Simulation summary

At the RPBE//r2SCAN+rVV10 level, the ligand transfer F* + BCl3 → Cl* + BFCl2, which hands Cl to a top Al atom (originally bonded to 3 O and 3 F; already with 2 Cl in place of as many F) on fluorinated α-Al2O3 (0001) surface with an F coverage of 15.3 nm⁻² (A = 1.37 nm² per surface cell) (remark: not checked against measurements) shows a pre-reaction adsorption energy, negative for a bound state of 0.20 eV.
At the r2SCAN+rVV10 level, hydroxylated rutile SnO2(110), with 4.7 terminal OH and 4.7 bridging OH per nm², after adsorbing 6.2 HCl per nm² (A = 1.29 nm² per surface cell) (remark: sensitive to the slab's thickness) shows a N_broken (back bonds, per cell) of 0.0.
According to ωB97M-V without VV10//ωB97X-D3(BJ), gaseous TaI2 (name: tantalum diiodide) (remark: a ground state's spin is unsure) has a molecular dipole moment of 0.00 D.
According to B2GP-PLYP-D3(BJ)//ωB97X-D3(BJ), the gas-phase dissociation CH2tBu → CH3C(CH)(CH3)2 + H (parent molecule: neopentyl radical) (remark: not checked against measurements; a ground state's spin is unsure) has a BDE(0 K) of 4.56 eV.